formula & symmetry & system & functional & result \\
\hline
NpB$_{12}$ (neptunium boride) & Fm-3m, cubic & C-on-B substitution (C$_{B}$), C doping level: 8.33% & r2SCAN & density of states within about 0.4 eV of the Fermi level 0.286 states/eV per atom; spin polarisation near the Fermi level 44.72 %; net spin moment of the cell 3.767 μB; largest spin moment on one atom 3.053 μB \\
Zr3AlC2 MAX phase & P63/mmc & - & r²SCAN+D3(BJ)+SOC & density of states within about 0.4 eV of the Fermi level 0.275 states/eV per atom \\
theta-Al$_2$Cu & I4/mcm, tetragonal & Ir-on-Cu substitution (Ir$_{Cu}$), Ir doping level: 12.5% & HSE06 & density of states within about 0.4 eV of the Fermi level 0.293 states/eV per atom \\
intermetallic Ta$_8$Nb & I4/mmm, tetragonal & neutral O at an interstitial site (O$_{i}$), 27 atoms per supercell & r2SCAN & density of states within about 0.4 eV of the Fermi level 1.080 states/eV per atom \\
LaOs$_2$B$_2$ (lanthanum osmium boride) & Fddd, orthorhombic & - & r²SCAN+SOC & density of states within about 0.4 eV of the Fermi level 0.433 states/eV per atom \\
intermetallic ScAuIn & P-62m, hexagonal & - & PBEsol & density of states within about 0.4 eV of the Fermi level 0.417 states/eV per atom \\
Ta12SnAu3 & Fm-3 & - & PBEsol & density of states within about 0.4 eV of the Fermi level 0.952 states/eV per atom; shear modulus (Hill average) 89.64 GPa; Young's modulus (Hill average) 235.2 GPa; highest zone-centre vibration of the computed cell 234.5 cm⁻¹; energy of mixing from Ta3Sn and Ta3Au in the Pm-3n structure 4.206 meV/atom; Poisson's ratio (Hill average) 0.312 \\
SrIrGe$_2$ (strontium iridium germanide) & C2/c, monoclinic & - & r²SCAN+SOC & density of states within about 0.4 eV of the Fermi level 0.448 states/eV per atom \\
intermetallic Ni$_5$AuCu$_2$In$_4$ & P3m1, trigonal & Zn-on-Cu substitution (Zn$_{Cu}$) (next to 3 Au, 5 In and 6 Ni), substituted fraction x = 1/6 & PBEsol & density of states within about 0.4 eV of the Fermi level 0.518 states/eV per atom \\
PtNi$_3$GeSi$_3$ & R3, rhombohedral & - & OFR2 & density of states within about 0.4 eV of the Fermi level 0.399 states/eV per atom \\
rhombohedral perovskite LaNiO$_3$ & - & - & LDA & density of states within about 0.4 eV of the Fermi level 0.490 states/eV per atom \\
intermetallic Mg$_5$Sn$_2$ & Ibam, orthorhombic & - & OFR2 & density of states within about 0.4 eV of the Fermi level 0.380 states/eV per atom \\